{"formula": "Cd₃SSeTe", "sg": "#156", "case": "point defect I_Te, site fraction 1/4", "xc": "LDA", "remark": "doubtful: it includes the strain energy of another functional's geometry", "ΔE_sub [eV]": 0.00}
{"formula": "ordered Al₀.₇₅In₀.₂₅P₀.₅Sb₀.₅", "sg": "#1", "case": "neutral point defect v_P (next to 2 Al and 2 In), 32-atom supercell, referenced to the pure elements", "xc": "r2SCAN+D3(BJ)", "remark": "doubtful: it includes the strain energy of another functional's geometry", "formation enthalpy [eV]": 3.31}
{"formula": "ordered Cd₀.₁₂₅Hg₀.₁₂₅Zn₀.₇₅S", "sg": "#156", "xc": "HSE06@PBE", "calculated largest gap near EF [eV]": 1.841, "calculated energy separation between the highest filled and lowest empty states [eV]": 1.841}
{"formula": "HfZrS2Se2", "sg": "Cm", "case": "sheet, 1 layer", "xc": "PBE+D3(BJ)", "formation enthalpy [eV atom⁻¹]": -1.41}
{"formula": "HfWO₄", "sg": "#4", "case": "(100) facet, 9.8 Å thick", "xc": "GGA-PBE", "CBM depth below vacuum [eV]": 4.12}
{"formula": "ScHf₂C₃", "sg": "#164", "case": "(101̄0) facet, 11.3 Å thick", "xc": "SevenNet-0 (machine-learned potential)", "surface energy σ [J m-2]": 3.37}
{"formula": "platinum ditelluride (PtTe₂)", "case": "point defect In_Pt in a sheet, x_In = 25%", "xc": "GGA-PBE", "work function φ [eV]": 4.81}
{"formula": "zinc-blende cadmium(II) selenide", "sg": "#216", "case": "point defect Ag_Cd, site fraction 1/16", "expt.": "undoped CdSe (zincblende, F-43m): band gap 1.7 eV (300 K)", "xc": "RPBE", "remark": "doubtful", "calculated largest gap near EF [eV]": 0.569}
{"formula": "9R-zinc monosulfide", "sg": "#160", "case": "(112̄0) facet, 5.6 Å thick", "expt.": "bulk ZnS (phase not stated): band gap 3.68 eV (300 K)", "xc": "LDA", "calculated energy band gap [eV]": 2.64}
{"formula": "Al₆P₃Sb₂As", "sg": "#5", "xc": "GGA-PBE", "remark": "doubtful", "ε∞ (isotropic average)": 9.885}
{"formula": "MgZnS2", "sg": "P-4m2", "xc": "GGA-PBE", "static dielectric constant": 8.0}
{"formula": "Si2CO2", "sg": "I-4m2", "xc": "MACE-MPA-0+D3(BJ) (machine-learned potential)", "remark": "doubtful: it relaxed to a cell whose proportions differ from the given one's by over 8%", "formation enthalpy [eV atom⁻¹]": -1.65}